Formula  System  Method  Remark  Result
reaction SiH(CH₃)₃* → Si(CH₃)₃* + H* on Ir(111) precovered with 1.9 hfac per nm²  1.61 nm² cell, hfac: hexafluoroacetylacetonate  harmonic transition-state theory on r²SCAN+rVV10//rev-vdW-DF2  the same calculation in rev-vdW-DF2 missed its lab check on clean surfaces' barriers; may be too fast, as any rise to the separated fragments isn't counted  lg(k_fwd/s⁻¹) at 200 °C 12.4; lg(k_fwd/s⁻¹) at 300 °C 12.3; lg(k_fwd/s⁻¹) at 400 °C 12.3
CH₂CHCH₂ loss from Rh(CH₂CHCH₂)(CO)₂* to give Rh(CO)₂* and CH₂CHCH₂* on Rh(111) with a pre-existing adlayer of 2.0 CH₂CHCH₂ per nm²  lateral cell area: 1.01 nm²  harmonic transition-state theory on optB88-vdW//rev-vdW-DF2  the same calculation in rev-vdW-DF2 missed its lab check on clean surfaces' barriers; the layer rearranges into a higher form than its reference, and a lower one may exist; DFT didn't follow the whole path; may be too fast, as any rise to the separated fragments isn't counted  lg(k_fwd/s⁻¹) at 200 °C 1.2; lg(k_fwd/s⁻¹) at 300 °C 3.2; lg(k_fwd/s⁻¹) at 400 °C 4.5; log₁₀ of the reaction probability per gas-surface collision at 300 °C, without blocking by the layer 0.0
reaction Zr(CH3)2Cp2* → Zr(cyclo[CCHCHCHCH])(CH3)2(Cp)* + H* on Si-terminated ZrSi2(021) (axes c < a < b)  -  harmonic transition-state theory on RPBE//rev-vdW-DF2  a lower path, on which other bonds change too, may exist  lg(k_fwd/s⁻¹) at 200 °C -5.6; lg(k_fwd/s⁻¹) at 300 °C -2.6; lg(k_fwd/s⁻¹) at 400 °C -0.5; common logarithm of the rate constant of the back reaction in s⁻¹ per site, at 300 °C and unit coverages -3.6; log10 of the reactive sticking coefficient at 300 °C -22.5
reaction MoCp2* → Mo(Cp)* + (Cp)* on Mo/N-terminated β-Mo2N(001)  -  harmonic transition-state theory on rev-vdW-DF2  this method missed its lab check on barriers; an adsorbate's ring lies on the surface, and has nearly left its metal  lg(k_fwd/s⁻¹) at 200 °C 9.0; lg(k_fwd/s⁻¹) at 300 °C 9.9; lg(k_fwd/s⁻¹) at 400 °C 10.6
the reaction Si3H8* → SiH3SiH2* + SiH3* on Si-terminated tetragonal MoSi2(112) precovered with 6.5 Br per nm²  1.24 nm² cell  harmonic transition-state theory on RPBE//rev-vdW-DF2  the surface itself rearranges; the layer has a lower arrangement that the search missed; the barrier may be too high, as the path starts above the reactants' lowest state; the layer rearranges into a higher form than its reference, and a lower one may exist; the reactant is unbound in this method, so this means little  lg(k_fwd/s⁻¹) at 200 °C -21.0; lg(k_fwd/s⁻¹) at 300 °C -15.4; lg(k_fwd/s⁻¹) at 400 °C -11.5
SiH₃N(CH₃)₂(ad) → SiH₂N(CH₃)₂(ad) + H(ad) on RuSi(110) (CsCl prototype, Ru/Si-terminated) with PF₃ precoverage 3.1 nm⁻²  lateral cell area: 0.97 nm²  harmonic transition-state theory on optB88-vdW//rev-vdW-DF2  the same calculation in rev-vdW-DF2 missed its lab check on clean surfaces' barriers; may be too fast, as any rise to the separated fragments isn't counted  lg(k_fwd/s⁻¹) at 200 °C 11.3; lg(k_fwd/s⁻¹) at 300 °C 11.7; lg(k_fwd/s⁻¹) at 400 °C 12.0; log₁₀ of the reaction probability per gas-surface collision at 300 °C, without blocking by the layer 0.0
reaction CuCl* + H* → Cu* + HCl* on Al-terminated θ-CuAl2(001) precovered with 19.2 H per nm²  lateral cell area: 1.46 nm²  harmonic transition-state theory on rev-vdW-DF2  this method missed its lab check on clean surfaces' barriers; the surface itself rearranges; the layer rearranges into a higher form than its reference, and a lower one may exist  log10 of the forward rate constant in site⁻¹ s⁻¹ at 200 °C and unit coverages -10.3; log10 of the forward rate constant in site⁻¹ s⁻¹ at 300 °C and unit coverages -6.2; log10 of the forward rate constant in site⁻¹ s⁻¹ at 400 °C and unit coverages -3.3; common logarithm of the rate constant of the back reaction in s⁻¹ per site, at 300 °C and unit coverages 4.0
SiHBr* → SiH* + Br* on Si-terminated HfSi(210) (b < c < a)  -  harmonic transition-state theory on RPBE//rev-vdW-DF2  -  lg(k_fwd/s⁻¹) at 200 °C 12.3; lg(k_fwd/s⁻¹) at 300 °C 12.4; lg(k_fwd/s⁻¹) at 400 °C 12.4; common logarithm of the rate constant of the back reaction in s⁻¹ per site, at 300 °C and unit coverages 10.2
reaction [CH₃][N]1[Si]2[N]([CH₃])[C]12[CH₃]* → cyclo[C(CH₃)N(CH₃)SiN(CH₃)]* on Ru(101̄1)  -  harmonic transition-state theory on rev-vdW-DF2  this method missed its lab check on barriers; a bond is so stretched that an adsorbate may be little more than its pieces; further bonds break past the saddle  lg(k_fwd/s⁻¹) at 200 °C 11.4; lg(k_fwd/s⁻¹) at 300 °C 11.7; lg(k_fwd/s⁻¹) at 400 °C 11.9
elementary step *Al(N(CH₃)₂)F → *Al(N(CH₃)₂) + *F on the Al termination of NiAl(100)  -  harmonic transition-state theory on RPBE//rev-vdW-DF2  -  lg(k_fwd/s⁻¹) at 200 °C 4.7; lg(k_fwd/s⁻¹) at 300 °C 6.0; lg(k_fwd/s⁻¹) at 400 °C 6.9; common logarithm of the rate constant of the back reaction in s⁻¹ per site, at 300 °C and unit coverages 6.8
the reaction AlH3(N(CH3)3)* → AlH2(N(CH3)3)* + H* on Al-terminated RuAl(100) precovered with 13.0 F per nm²  1.07 nm² cell  harmonic transition-state theory on r²SCAN+rVV10//rev-vdW-DF2  the same calculation in rev-vdW-DF2 missed its lab check on clean surfaces' barriers; the layer rearranges into a higher form than its reference, and a lower one may exist; an adsorbed state may be short-lived; the surface itself rearranges; no saddle, as the path falls straight to the products; may be too fast, as any rise to the separated fragments isn't counted  lg(k_fwd/s⁻¹) at 200 °C 12.8; lg(k_fwd/s⁻¹) at 300 °C 12.7; lg(k_fwd/s⁻¹) at 400 °C 12.6
the reaction cyclo[CH2CHCHCHCHCH]* → C6H6* + H* on Pt(111)  -  harmonic transition-state theory on RPBE//rev-vdW-DF2  -  lg(k_fwd/s⁻¹) at 200 °C 5.9; lg(k_fwd/s⁻¹) at 300 °C 7.3; lg(k_fwd/s⁻¹) at 400 °C 8.2; common logarithm of the rate constant of the back reaction in s⁻¹ per site, at 300 °C and unit coverages 3.9
Mo₃Si(110) surface reaction SiHCl₃* → SiHCl₂* + Cl* (Si-terminated slab, 8.9 at./nm² of preadsorbed Si)  lateral cell area: 1.35 nm²  harmonic transition-state theory on rev-vdW-DF2  this method missed its lab check on clean surfaces' barriers  lg(k_fwd/s⁻¹) at 200 °C 4.8; lg(k_fwd/s⁻¹) at 300 °C 6.1; lg(k_fwd/s⁻¹) at 400 °C 6.9; common logarithm of the rate constant of the back reaction in s⁻¹ per site, at 300 °C and unit coverages -1.0; log10 of the reactive sticking coefficient at 300 °C -6.1
reaction Zr(CH3)Cp2Cl* → ZrCp2Cl* + CH3* on Al-terminated D023-ZrAl3(110)  -  harmonic transition-state theory on optB88-vdW//rev-vdW-DF2  the same calculation in rev-vdW-DF2 missed its lab check on barriers; only an estimate, as no saddle converged  lg(k_fwd/s⁻¹) at 200 °C 6.3; lg(k_fwd/s⁻¹) at 300 °C 7.4; lg(k_fwd/s⁻¹) at 400 °C 8.2; common logarithm of the rate constant of the back reaction in s⁻¹ per site, at 300 °C and unit coverages 1.4
dissociation of adsorbed SiH₃N(CH₃)₂ into SiH₂N(CH₃)₂* and H* on Si-terminated WSi₂(112) (tetragonal phase) bearing 9.6 CO per nm²  lateral cell area: 1.24 nm²  harmonic transition-state theory on RPBE//rev-vdW-DF2  the surface itself rearranges; the layer rearranges into a lower form than its reference; an adsorbed state may be short-lived; the layer has a lower arrangement that the search missed; the barrier may be far too high, as the path may not begin at the reactant's lowest pose; the saddle has no imaginary mode on a rigid slab; counts from the reactant's rearranged layer; the search may have missed a lower arrangement of the layer; may include a further rebuilding of the surface; the layer is metastable; may be too fast, as any rise to the separated fragments isn't counted; the reactant is unbound in this method, so this means little  lg(k_fwd/s⁻¹) at 200 °C 3.8; lg(k_fwd/s⁻¹) at 300 °C 5.3; lg(k_fwd/s⁻¹) at 400 °C 6.4
the reaction NiCp(NO)* + H* → Ni(NO)* + CpH* on Ni/Si-terminated NiSi(111) precovered with 2.6 H per nm²  1.16 nm² cell  harmonic transition-state theory on r²SCAN+rVV10//rev-vdW-DF2  the same calculation in rev-vdW-DF2 missed its lab check on clean surfaces' barriers; the layer rearranges into a higher form than its reference, and a lower one may exist; a lower path, on which other bonds change too, may exist; only an estimate, as no saddle converged; may be too fast, as any rise to the separated fragments isn't counted; further bonds break past the saddle  log10 of the forward rate constant in site⁻¹ s⁻¹ at 200 °C and unit coverages -8.1; log10 of the forward rate constant in site⁻¹ s⁻¹ at 300 °C and unit coverages -4.2; log10 of the forward rate constant in site⁻¹ s⁻¹ at 400 °C and unit coverages -1.5
CHCCHCC* → CCCHCC* + H* on Al-precovered Al/Co-terminated CoAl(110) (14.3 Al/nm²)  lateral cell area: 0.91 nm²  harmonic transition-state theory on optB88-vdW//rev-vdW-DF2  the same calculation in rev-vdW-DF2 missed its lab check on clean surfaces' barriers; the surface itself rearranges  lg(k_fwd/s⁻¹) at 200 °C -2.9; lg(k_fwd/s⁻¹) at 300 °C 0.0; lg(k_fwd/s⁻¹) at 400 °C 2.1; common logarithm of the rate constant of the back reaction in s⁻¹ per site, at 300 °C and unit coverages -0.8
the reaction Mo(acac)3* → Mo(acac)2* + acac* on Mo(110) precovered with 1.1 acac per nm²  1.75 nm² cell, acac: acetylacetonate  harmonic transition-state theory on rev-vdW-DF2  this method missed its lab check on clean surfaces' barriers; the layer rearranges into a higher form than its reference, and a lower one may exist; the barrier may be far too high, as the path may not begin at the reactant's lowest pose; close to its periodic image, so may depend on the cell's size; the search may have missed a lower arrangement of the layer; no saddle, and the path may rise further; may be too fast, as any rise to the separated fragments isn't counted  lg(k_fwd/s⁻¹) at 200 °C 6.3; lg(k_fwd/s⁻¹) at 300 °C 7.5; lg(k_fwd/s⁻¹) at 400 °C 8.4
the reaction TiF2* → TiF* + F* on Al-terminated Al3Ti(110) precovered with 10.7 C per nm²  1.4 nm² cell  harmonic transition-state theory on rev-vdW-DF2  this method missed its lab check on clean surfaces' barriers; the surface itself rearranges; the layer rearranges into a lower form than its reference; an adsorbed state may be short-lived; the layer has a lower arrangement that the search missed; the saddle has no imaginary mode on a rigid slab; counts from the reactant's rearranged layer; the top may be too high, as its layer is in a higher form than the reactant's; may include a further rebuilding of the surface; the saddle is mainly another motion than the bond's breaking  lg(k_fwd/s⁻¹) at 200 °C 5.8; lg(k_fwd/s⁻¹) at 300 °C 7.1; lg(k_fwd/s⁻¹) at 400 °C 8.0
the reaction Co(tmeda)Cl2* → Co(CH3N(CH2)CH2CH2N(CH3)CH3)Cl2* + H* on Si-terminated CoSi2(111)  tmeda: tetramethylethylenediamine  harmonic transition-state theory on rev-vdW-DF2  this method missed its lab check on barriers; the barrier may be far too high, as the path may not begin at the reactant's lowest pose  lg(k_fwd/s⁻¹) at 200 °C 1.4; lg(k_fwd/s⁻¹) at 300 °C 3.6; lg(k_fwd/s⁻¹) at 400 °C 5.2
reaction Ta(CH3NCH2)(N(CH3)2)4* → Ta(N(CH3)2)4* + CH3NCH2* on N-terminated ε-TaN(10-11)  -  harmonic transition-state theory on r²SCAN+rVV10//rev-vdW-DF2  the same calculation in rev-vdW-DF2 missed its lab check on barriers  lg(k_fwd/s⁻¹) at 200 °C 10.4; lg(k_fwd/s⁻¹) at 300 °C 10.9; lg(k_fwd/s⁻¹) at 400 °C 11.2; common logarithm of the rate constant of the back reaction in s⁻¹ per site, at 300 °C and unit coverages -9.0
CH₃C(CH₂)O + O → CH₃C(CH)O + OH reaction with all species adsorbed on W(110)  -  harmonic transition-state theory on optB88-vdW//rev-vdW-DF2  the same calculation in rev-vdW-DF2 missed its lab check on barriers  log10 of the forward rate constant in site⁻¹ s⁻¹ at 200 °C and unit coverages -0.5; log10 of the forward rate constant in site⁻¹ s⁻¹ at 300 °C and unit coverages 1.9; log10 of the forward rate constant in site⁻¹ s⁻¹ at 400 °C and unit coverages 3.5; common logarithm of the rate constant of the back reaction in s⁻¹ per site, at 300 °C and unit coverages 8.3
bond scission in adsorbed HCHO yielding HCO* + H* on the Si/Ti-terminated (131) plane of the C54 polymorph of TiSi₂ (Miller indices for a < b < c)  -  harmonic transition-state theory on rev-vdW-DF2  this method missed its lab check on barriers  lg(k_fwd/s⁻¹) at 200 °C 6.0; lg(k_fwd/s⁻¹) at 300 °C 7.2; lg(k_fwd/s⁻¹) at 400 °C 8.1; common logarithm of the rate constant of the back reaction in s⁻¹ per site, at 300 °C and unit coverages 7.2; log10 of the reactive sticking coefficient at 300 °C 0.0
the reaction (CH3)3CNH2* → (CH3)3CNH* + H* on Hf/N-terminated HfN(100)  -  harmonic transition-state theory on rev-vdW-DF2  this method missed its lab check on barriers; the barrier may be too low, as DFT didn't follow the whole path  lg(k_fwd/s⁻¹) at 200 °C 3.6; lg(k_fwd/s⁻¹) at 300 °C 5.2; lg(k_fwd/s⁻¹) at 400 °C 6.3; common logarithm of the rate constant of the back reaction in s⁻¹ per site, at 300 °C and unit coverages -0.2; log10 of the reactive sticking coefficient at 300 °C -1.2